First-principles data

Task: estimate the r2SCAN+rVV10 result for a surface Si atom (bonded to 3 O, and to F of the adsorbate; 1.3 Å below the adsorbate-free surface's top heavy atom) beside reacted ClF3 (split into ClF (with no bond to the surface), CH3F (with CH3 from the slab, with no bond to the surface) and F (on Si)) on amorphous SiO2 with 4.1 Si-CH3 groups/nm² (0.69 nm⁻² coverage) (remark: one small patch, and a learned potential made the glass; other products may be lower).
Answer: shortest Si–O bond 1.62 Å, Si-O bond length (max) 1.63 Å and Si–F bond length to the adsorbate 1.58 Å